At the r²SCAN+D3(BJ) level, HgZn3Te2S2 in Cm, #8 (remark: doubtful) shows a hole mass (harmonic mean over directions) of 0.468 m_e.
At the r²SCAN+SOC level, BaMgAl in I4/mmm, #139 (under uniaxial strain of +1% in the [110] direction) shows a density of states within about 0.2 eV of the Fermi level of 0.644 states/eV per atom, an energy relative to the unstrained cell of 0.507 meV/atom and a uniaxial stress, positive in tension of 0.467 GPa.
According to MACE-MPA-0 (machine-learned potential), Ta8Si3Ge in P422, #89 has a lowest optical phonon at the zone centre (negative if imaginary) of 80.59 cm⁻¹.
At the DFT (PBEsol) level, HfTa2WO10 in P4mm (+1.8% shear strain between [110] and [001]) (remark: without LO-TO splitting) shows a highest zone-center phonon of 1016 cm⁻¹.
At the r²SCAN+D3(BJ)-ATM level, Al5NPAs3 in Cm, #8 shows an electron effective mass of 0.46 electron masses.
At the DFT (PBEsol) level, CaSn2Te3 in P-3m1 shows an electron effective mass of 0.15 electron masses.
At the HSE06 hybrid DFT level, In2SnBi2 in C2/m (remark: without LO-TO splitting) shows a highest zone-center phonon of 112 cm⁻¹.
According to DFT (PBEsol), CrAlH6 in R-3, #148 has an electron effective mass of 0.91 electron masses.
According to HISS, ZrPtIn in P6_3/mmc, #194 has a density of states within about 0.2 eV of the Fermi level of 0.323 states/eV per atom.
According to r²SCAN+rVV10, Sc6Cr2InS3 in C2/m, #12 (remark: not the ground state) has a magnetic moment of 0.7 μB per atom.
According to r2SCAN meta-GGA, Ti2Ta2C3 in C2/m, #12 (remark: without LO-TO splitting) has a highest zone-center phonon of 707 cm⁻¹.
At the r2SCAN meta-GGA level, PtNiGe2Si2 in R-3m, #166 (under uniaxial strain of -1.2% in the [0001] direction) shows a mean transverse strain of 0.402 %.